DFT results

formula	space group	system	functional	remark	result
zinc-blende BP	F-43m	F replacing P, charge state +1, 1 unpaired electron, off-center F	DFT (r2SCAN)	-	distance of the fluorine atom from its nominal lattice position 0.54 Å
Ru(cymene)(tmm) adsorbed on Ru(0001) precovered with 10.1 H per nm²	-	1.59 nm² cell, cymene: p-cymene, tmm: trimethylenemethane	rev-vdW-DF2	the search may have missed a lower arrangement of the layer	net atoms-in-molecules (AIM) charge of the adsorbate 0.04 e; change in work function due to adsorption -1.17 eV; highest harmonic vibrational frequency of the adsorbate 3125 cm-1
amorphous oxide with a metal composition of In:Ga:Zn = 1:1:4	-	Zn atom (neighbours O at 1.95, 1.97, 2.10, 2.11 and 2.48 Å; nearest metal Zn at 2.85 Å; 4.31 Å from the defect) at interstitial H (charge 0; as H on metal; nearest metals Zn at 1.7 Å, In at 2.0 Å, Zn at 2.7 Å, In at 2.8 Å and Zn at 3.2 Å)	LAK on r²SCAN geometries	a learned potential made the glass; the structure isn't a minimum in HSE06; this form is never the stable one in HSE06	integrated s spin density within the atom's PAW sphere -0.003 electrons; on-site p spin magnetisation within the PAW radius -0.002 electrons; net spin of d character in the atom's projector augmented-wave sphere 0.023 electrons
4H-SiC	-	S replacing C, ground-state structure at each charge state q	DFT (r2SCAN)	not checked against measurements	lowest of the three principal elastic dipole components, charge +2, Fermi level pinned to the VBM (positive = lattice dilation) 8.0 eV; intermediate principal value of the elastic dipole tensor (positive = expansive) for charge state +2, Fermi level at the VBM 17.1 eV; highest principal component of the elastic dipole tensor, P_max (charge state +2, Fermi level at the valence band maximum, positive for expansion of the host) 17.1 eV
clean C54-TiSi2(001)	-	surface Ti atom (bonded to 8 Si, and to Cl of the adsorbate; level with the adsorbate-free surface's top heavy atom; one of 3 alike) beside intact adsorbed Si2Cl6, 0.64 nm⁻² coverage	r²SCAN ΔSCF on r²SCAN+rVV10 geometries	its lab check passed, but had no case like this; the thin slab distorts; the surface is metastable, as it has a lower form; partly dissociated, with a bond stretched by over 18%; its calibration, in a metal, may not carry over; at best metastable, as a reacted form is lower; a bond of the surface opens	Ti 2p3/2 binding energy (referenced to the Fermi level, calibrated to one measured line) 453.94 eV
gas-phase dissociative electron attachment e⁻ + BMeI → BI + CH3⁻	-	-	r²SCAN-D4//ωB97X-D3(BJ)	not checked against measurements	thermochemical threshold E_th(0 K) 3.30 eV
loss of one H atom from adsorbed CHNH2 to the Co/Si-terminated CoSi2(110) surface, leaving CHNH* and H*	-	-	harmonic transition-state theory on r²SCAN+rVV10//rev-vdW-DF2	the same calculation in rev-vdW-DF2 missed its lab check on barriers	decadic logarithm of the forward rate coefficient in s⁻¹ at 200 °C 4.7; decadic logarithm of the forward rate coefficient in s⁻¹ at 300 °C 6.2; decadic logarithm of the forward rate coefficient in s⁻¹ at 400 °C 7.2; base-10 logarithm of the per-site reverse rate constant in s⁻¹ at 300 °C and unit coverages 3.9
PdF4	Fdd2	-	rev-vdW-DF2	not checked against measurements; counts from a falsely ferromagnetic state of an element	enthalpy of formation at 298 K from solid Pd and F2 gas at 1 bar (harmonic approximation) -1.232 eV per atom
diffusion of subsurface O toward the Ni/Si-terminated NiSi(111) surface	-	axes b < a < c, 1.3 O atoms/nm², from its most stable site 2.15 to 4.3 Å deep to that up to 2.15 Å deep	RPBE on rescaled rev-vdW-DF2 geometries	not checked against measurements; a lower minimum on the inner side makes the barrier from there higher; the saddle leads to a state with a displaced host atom	overall activation energy (no ZPE) 0.63 eV
3R-stacked bilayer WS2 (AbA BcB)	-	layers pressed together at 2 GPa, registry given from bottom to top, anions as capital letters	rev-vdW-DF2	not checked against measurements; sensitive to the choice of valence shells	interlayer spacing d (between the facing atomic planes) 2.854 Å
α-quartz SiO2	-	F at an interstitial site paired with F at an interstitial site, charge -1, spin 1/2, about C1 symmetry, nucleus: Si with 2 F at 1.66 to 1.70 Å and 4 O at 1.68 to 1.85 Å, 1.85 Å from the atom with the most spin	PBEsol on HSE06 geometries	this charge is never the stable one; HSE06, which gave the structure, may spread the hole too far; the isotropic part lacks core polarization	²⁹Si isotropic hf coupling (A_xx + A_yy + A_zz)/3 16.0 MHz; b(²⁹Si) (A∥ = a + 2b) 0.27 MHz
near-interface Ge dangling bond with two O and one Ge back-bonds at GeO2 on Ge(001) (model 2)	-	1.1 Å into the amorphous GeO2 from interface 1, total charge +1, reaction: Ge-H + H on an anion → bare Ge + H2	r²SCAN + harmonic transition-state theory	one path at one site in one model; the bonds that change differ from those named; only H's modes are counted; no tunnelling; not checked against measurements	hydrogen/deuterium rate ratio of the forward reaction at 125 °C 3.2; hydrogen/deuterium rate ratio of the forward reaction at 400 °C 2.1; KIE (k_H/k_D) of the reverse reaction at 125 °C 1.8; KIE (k_H/k_D) of the reverse reaction at 400 °C 1.8
aminated monoclinic HfO2(001), with 3.8 bridging NH2 and 3.8 bridging OH per nm², after replacing 1.9 NH2 per nm² by Br	-	1.05 nm² surface cell	r²SCAN+rVV10	a rebuilt layer, which a real surface needn't reach; the starting surface has a lower form	mean Bader charge before modification of surface Hf bonded to 1 Br of the added atoms 2.66 e; mean net atomic charge (Bader) after modification, surface Hf with 1 added Br neighbors 2.65 e; mean d(Hf–O) of intact back bonds, pre-modification, surface Hf receiving 1 added Br 2.086 Å; ⟨d(Hf–O)⟩ of the intact back bonds after modification for surface Hf bonded to 1 of the added Br atoms 2.118 Å
Lu-substituted polar orthorhombic ZrO2 with Lu on 6.25% of cation sites and 1.56% of the O sites vacant to compensate it	-	stress-free, single Zr30Lu2O63 special quasirandom structure, collective polarization reversal through the nonpolar tetragonal intermediate	r²SCAN+rVV10	this method missed its lab check; real films switch at far lower fields	intrinsic switching field from the maximum slope of the energy path, forward 7.9 MV/cm; backward-switching intrinsic E_c, from the steepest gradient of the energy–polarization path 6.8 MV/cm
gas-phase ion-pair formation e⁻ + In(OiPr) → In⁺ + OiPr⁻ + e⁻	-	-	PBE0-D3(BJ)//ωB97X-D3(BJ)	not checked against measurements	thermochemical threshold E_th(0 K) 7.52 eV
the gas-phase reaction MoOCl4 + Si(NH2)(OSiH3)3 → Mo(NHSi(OSiH3)3)(OH)Cl4	-	second reactant: a molecular model of an amino group on oxide; surface modeled: silicon oxynitride	ωB97X-D3(BJ) (ωB97X-V for some structures)	-	entropy change from separated reactants to the transition state on the singlet potential energy surface at 298 K and 1 bar -203.6 J/(mol K); vibrational zero-point component of Δ‡H on the singlet PES referenced to the separated reactants -5.2 kJ mol⁻¹